{"compound": "(110)-oriented silicon with hydrogen surface termination outside the reaction site", "system": "band of the Si-H stretch of SiH3 bonded to Si (2 modes per cell) at the reacting site after the step Si2H6(g) → Si2H5* + H* (at two bonded surface atoms (bare Ge and bare Ge)), slab model with a cell area of 1.3 nm²", "method": "r2SCAN+rVV10", "remark": "the product may have lower forms", "intensity-weighted mean harmonic frequency [cm^-1]": 2207, "anharmonic frequency (Morse estimate) [cm^-1]": 2130, "ω_harm (D in place of H) [cm^-1]": 1583}
{"compound": "a-SiO₂ with 4.1 surface OH sites per nm²", "system": "gain peak (mostly the O-H stretch of hydrogen-bonded OH bonded to Si) in the infrared difference spectrum (after less before, reacting groups only, field normal to the surface, 20 cm-1 line width) of the step O-H* + SiPh(OMe)3 → O-SiPh(OMe)2* + MeOH, slab model with a cell area of 1.5 nm²", "method": "r2SCAN+rVV10", "remark": "such values missed their lab check in r2SCAN+rVV10; one small patch, and a learned potential made the glass; the product may have lower forms", "harmonic vibrational frequency [cm^-1]": 3474}